DFT results

Compound; Space group; System; Theory; Remark; Result
amorphous 1:3:2 indium-gallium-zinc oxide; -; O atom (neighbours Ga at 1.88 Å (which has 5 O), Ga at 2.01 Å (5 O), Ga at 2.03 Å (5 O), Zn at 2.18 Å (5 O)), defect-free quenched configuration #7; LAK ΔSCF on r2SCAN geometries; "not checked against measurements; a learned potential made the glass"; core-level O 1s binding-energy shift (relative to its element's mean in the defect-free film) -0.14 eV
the reaction cyclo[C(CH2CH)CH(O)CHCHCHCH]* → cyclo[C(CHCH)CH(O)CHCHCHCH]* + H* on Ru(10-11); -; -; RPBE//rev-vdW-DF2; not checked against measurements; reaction energy (each species adsorbed separately) -0.44 eV
pair of neutral Ge and Mo atoms in vacuum; -; zero of energy at infinitely separated atoms, lowest electronic state obtained; scalar-relativistic ωB97M-V; not checked against measurements; "interaction energy (0.7 Å apart) 620.4 eV; interaction energy (0.8 Å apart) 373.1 eV; interaction energy (0.9 Å apart) 234.7 eV; interaction energy (1 Å apart) 150.6 eV; interaction energy (1.1 Å apart) 97.28 eV; interaction energy (1.2 Å apart) 63.20 eV"
gaseous ZnBrI; -; name: bromoiodozinc; r2SCAN-D4//ωB97X-D3(BJ); "not checked against measurements; probably a little low, as the bonds to iodine come out too short"; "vertical electron affinity 0.47 eV; anion vertical detachment energy 2.45 eV"
rutile germania; -; Ag_Ge, lowest formation energy configuration for each q; DD-r2SCAN; "the supercell may bias an open shell's anisotropy; not checked against measurements"; "lowest principal value of the elastic dipole (positive if it expands the crystal) (charge 0) 9.3 eV; middle principal value of the elastic dipole (positive if it expands the crystal) (charge 0) 13.5 eV; highest principal value of the elastic dipole (positive if it expands the crystal) (charge 0) 16.9 eV"
cubic cobalt monosilicide; P2_13; Si_i; r2SCAN; "not checked against measurements; its lowest form is Si on Co's site plus Co interstitial"; "migration volume 0.0 Å³; Vineyard attempt frequency 53 THz; magnitude of the saddle's imaginary frequency 2.5 THz"
Al(N(CH3)2)3 adsorbed on Al-terminated γ-TiAl(110); -; -; optB88-vdW//rev-vdW-DF2; the same calculation in rev-vdW-DF2 missed its lab check on binding energies; "harmonic free energy of adsorption at 10 Pa (200 °C) -1.19 eV; harmonic free energy of adsorption at 10 Pa (300 °C) -0.87 eV; harmonic free energy of adsorption at 10 Pa (400 °C) -0.55 eV"
Ti2TlC MAX phase; -; r2SCAN-relaxed structure; r2SCAN + Boltzmann transport with a constant mean free path; "this method missed its lab check; so anisotropic that a polycrystal's value can lie far from the mean"; "apparent carrier density from the size of the mean Hall coefficient at 295 K 1.87 ×10²² cm⁻³; Hall mobility at 295 K per nm of mean free path 1.62 cm²/(V s)"
the reaction IrF3* → IrF2* + F* on Si-terminated IrSi(011) (axes b < a < c); -; -; harmonic transition-state theory on optB88-vdW//rev-vdW-DF2; "the same calculation in rev-vdW-DF2 missed its lab check on barriers; further bonds break past the saddle"; "log10 of the forward rate constant in s⁻¹ (200 °C) 12.0; log10 of the forward rate constant in s⁻¹ (300 °C) 12.2; log10 of the forward rate constant in s⁻¹ (400 °C) 12.4; log10 of the backward rate constant in s⁻¹ (300 °C, per site at unit coverages) 3.0"
rhombohedral Bi3Se4; R-3m; r2SCAN-relaxed structure; r2SCAN + spin-orbit coupling + Boltzmann transport with a constant mean free path; "the same calculation in r2SCAN missed its lab check; without dispersion, so weakly bound layers or chains may lie too far apart; so anisotropic that a polycrystal's value can lie far from the mean"; "ordinary weak-field Hall coefficient at 295 K (negative if electron-like) (field along a) -11.4 ×10⁻¹⁰ m³/C; ordinary weak-field Hall coefficient at 295 K (negative if electron-like) (field along c) 0.198 ×10⁻¹⁰ m³/C; ordinary weak-field Hall coefficient at 295 K (negative if electron-like) (averaged over directions) -7.53 ×10⁻¹⁰ m³/C"
gas-phase silylation reaction CoCl2 + SiH4 → Co(SiH3)Cl + HCl; -; -; CCSD(T)//ωB97X-D3(BJ); not checked against measurements; reaction enthalpy at 298 K 142.1 kJ/mol
amorphous Ga-Zn oxide (Ga:Zn = 1:5); -; "O atom (bonded to 2 Ga and 2 Zn; 3.08 Å from the defect) at an O vacancy holding one H (charge +1; as H on metal; the missing O was bonded to 1 Ga and 3 Zn; nearest metals Zn at 1.5 Å, Zn at 2.1 Å, Zn at 2.1 Å, Ga at 2.4 Å and Zn at 3.4 Å)"; LAK on r2SCAN geometries; "such values missed their lab check; a learned potential made the glass; the sign means little, as η is near 1"; quadrupole coupling C_Q of ¹⁷O -2.43 MHz
cubic copper; Fm-3m; solute element Mo at the (111)-oriented free surface, Mo adsorbed against a close-packed step (type B, triangular microfacet), adatom spacing 7.6 Å along the step, unreconstructed vicinal (332) with 11.7 Å terraces; PBEsol; converged only to about 0.04 eV; change in the work function from the clean surface's -0.22 eV
hexagonal Lu5Tl3; P6_3/mcm; r2SCAN-relaxed structure; r2SCAN + spin-orbit coupling + Boltzmann transport with a constant mean free path; not checked against measurements; "transverse orbital magnetoresistance Δρ/ρ (averaged over three axes, with field times mean free path at 100 T nm) 3.4 %; transverse orbital magnetoresistance Δρ/ρ (averaged over three axes, with field times mean free path at 1000 T nm) 96 %; longitudinal orbital magnetoresistance Δρ/ρ (averaged over three axes, with field times mean free path at 100 T nm) 1.4 %; longitudinal orbital magnetoresistance Δρ/ρ (averaged over three axes, with field times mean free path at 1000 T nm) 26 %"
diamond cubic silicon; Fd-3m; As_i, lowest formation energy configuration for each q; HSE06; it may have changed its form; change in formation energy at -2% biaxial strain in the (001) plane in the most favourable orientation (charge 0) 68 meV
Ti–N bond cleavage in Ti(OH)3-NHTi(OH)3 (a cluster model of an oxidized titanium nitride surface) by H2PO4⁻ in aqueous solution; -; 3 additional explicit water molecules, 1 M etchant, pathway in which the metal first binds the incoming group; ωB97M-V/SMD//B3LYP-D4; "this method missed its lab check; the metal has fewer neighbors than in many solids, so may react far more easily than its film; the metal may hold too few waters; ωB97M-V's barriers on metals are below measured ones; forms with a further bridge, which can be much lower, were left out"; "gas-phase electronic part of the Gibbs energy barrier at 25 °C 87.1 kJ/mol; continuum solvation part of the Gibbs energy barrier at 25 °C -35.8 kJ/mol; zero-point part of the Gibbs energy barrier at 25 °C -14.5 kJ/mol; thermal enthalpy part of the Gibbs energy barrier at 25 °C 1.2 kJ/mol; entropic (-TΔS) part of the Gibbs energy barrier at 25 °C -4.2 kJ/mol"